{"formula": "Al adatom on free-standing 1H-MoSe2 monolayer with a MoSe_3 vacancy cut from the upper face, one Mo removed with three of its Se neighbours", "xc": "rev-vdW-DF2 on r2SCAN+rVV10 geometries", "remark": "not checked against measurements; leaving the opening costs more", "penetration barrier from above, relative to the landing site [eV]": 0.41}
{"formula": "In (single atom) / free-standing pristine 1L 1T-HfSe2", "xc": "HSE06+rVV10 on r2SCAN+rVV10 geometries", "remark": "not checked against measurements; may not be converged", "through-sheet diffusion barrier from where the atom lands [eV]": 4.64}
{"formula": "single Ag atom on freestanding 1H-MoSe2 monolayer with two adjacent Se column vacancies (four Se atoms missing)", "xc": "r2SCAN+rVV10", "remark": "not checked against measurements; leaving the opening costs more", "through-sheet diffusion barrier from where the atom lands [eV]": 1.07, "permeation barrier across the sheet, referenced to the lowest-energy site [eV]": 1.25}
{"formula": "one palladium atom on an unsupported, defect-free hexagonal bilayer of SiO2", "xc": "r2SCAN+rVV10", "remark": "not checked against measurements; the atom falls into the opening, which then holds it; a hop in from further out wasn't calculated", "through-sheet diffusion barrier from where the atom lands [eV]": 0.00}
{"formula": "single Na atom on freestanding graphene with a four-atom vacancy (one C atom and its three neighbours missing)", "xc": "rev-vdW-DF2 on r2SCAN+rVV10 geometries", "remark": "not checked against measurements; leaving the opening costs more", "through-sheet diffusion barrier from where the atom lands [eV]": 0.85}
{"formula": "isolated Ga atom on substrate-free single-layer h-BN with a 21.8° misorientation tilt boundary of pentagons and heptagons having homonuclear B-B bonds", "xc": "RPBE on r2SCAN+rVV10 geometries", "remark": "not checked against measurements", "penetration barrier from above, relative to the landing site [eV]": 4.59, "bottom-to-top penetration barrier (E_b) from the as-landed adsorbed state [eV]": 4.25}
{"formula": "one Co atom on free-standing pristine monolayer InSe", "xc": "rev-vdW-DF2 on r2SCAN+rVV10 geometries", "remark": "not checked against measurements; a trap on the path costs more to leave", "through-sheet diffusion barrier from where the atom lands [eV]": 0.51}
{"formula": "Cr (single atom) / free-standing pristine 1L 1T-TiS2", "xc": "HSE06+rVV10 on r2SCAN+rVV10 geometries", "remark": "not checked against measurements; assumes that the spin changes freely", "through-sheet diffusion barrier from where the atom lands [eV]": 2.13}
{"formula": "one H atom on free-standing monolayer h-BN with a four-atom hole (one N and its three neighbours) whose 6 rim atoms are replaced by O", "xc": "HSE06-D3(BJ) on r2SCAN+rVV10 geometries", "remark": "r2SCAN+rVV10 missed the one such barrier measured; partly strain, at r2SCAN+rVV10's lattice constant", "permeation barrier across the sheet relative to the landing site [eV]": 0.16, "energy of the penetration transition state with respect to the isolated atom [eV]": 0.13, "energy relative to ½ H2 (at the transition state for passing through) [eV]": 2.39, "energy relative to an adatom on the pristine sheet (at the transition state for passing through) [eV]": 0.16}
{"formula": "single Sn atom on free-standing ML 1T-PtSe2 with a top-bottom Se vacancy pair at the shortest possible separation", "xc": "RPBE on r2SCAN+rVV10 geometries", "remark": "not checked against measurements; leaving the opening costs more", "through-sheet diffusion barrier from where the atom lands [eV]": 1.44}
{"formula": "one Na atom on suspended single-layer 1H-MoS2 with a vacancy cluster of one Mo plus its six nearest-neighbour S atoms", "xc": "r2SCAN+rVV10", "remark": "not checked against measurements; the empty opening is metastable; leaving the opening costs more", "through-sheet diffusion barrier from where the atom lands [eV]": 0.51}
{"formula": "Ag (single atom) / free-standing pristine 1L GaS", "xc": "HSE06+rVV10 on r2SCAN+rVV10 geometries", "remark": "not checked against measurements", "through-sheet diffusion barrier from where the atom lands [eV]": 1.21}
{"formula": "one Pd atom on free-standing graphene with a six-atom hole (one ring)", "xc": "r2SCAN+rVV10", "remark": "not checked against measurements; the atom falls into the opening, which then holds it; leaving the opening costs more", "through-sheet diffusion barrier from where the atom lands [eV]": 0.00}
{"formula": "Cu (single atom) / free-standing pristine 1L 1T-PtSe2", "xc": "r2SCAN+rVV10", "remark": "not checked against measurements", "through-sheet diffusion barrier from where the atom lands [eV]": 1.20, "permeation barrier across the sheet, referenced to the lowest-energy site [eV]": 1.27}
{"formula": "Hf (single atom) / free-standing pristine 1L InSe", "xc": "HSE06+rVV10 on r2SCAN+rVV10 geometries", "remark": "not checked against measurements; the atom pulls one of the sheet's from its place", "through-sheet diffusion barrier from where the atom lands [eV]": 1.08}
{"formula": "Bi adatom on free-standing 1H-MoS2 monolayer with a MoS_3 vacancy cut from the upper face, one Mo removed with three of its S neighbours", "xc": "RPBE on r2SCAN+rVV10 geometries", "remark": "not checked against measurements; leaving the opening costs more", "penetration barrier from above, relative to the landing site [eV]": 1.49, "bottom-to-top penetration barrier (E_b) from the as-landed adsorbed state [eV]": 1.45}